First-principles data

With r²SCAN+rVV10, we obtain for Tl$_2$AuTaTe$_4$ [I$\bar{4}$2m, No. 121] a mean atomic volume of 31.1 Å³ per atom.

Calculations on Cs4FeCr3O8 [P-4] with r²SCAN+U yield a net magnetization of 0.25 μB per atom.